When RuF5 adsorbed on Ru(0001) is calculated with rev-vdW-DF2, the shortest bond between an Ru atom of the adsorbate and an Ru atom of the surface is 2.53 Å, the shortest F-Ru distance (adsorbate F, surface Ru) is 2.10 Å and the maximum Ru-F bond length within the adsorbate is 2.07 Å.